iron cobalt silicide Fe8Co2Si in C2/m, no. 12, (001) facet / r2SCAN / surface energy: 2.5 J/m²
SiP2O7 in P6_3/m, no. 176, (12-30) facet / r2SCAN (remark: perhaps lowered by a distortion) / surface energy: 1.1 J/m²
arsenopyrite-type RuSbS, (100) facet / r²SCAN+rVV10 / surface energy: 1.5 J/m²
titanium sulfide TiS2 in R-3m, no. 166, (0001) facet / r²SCAN+rVV10 / surface energy: 0.1 J/m²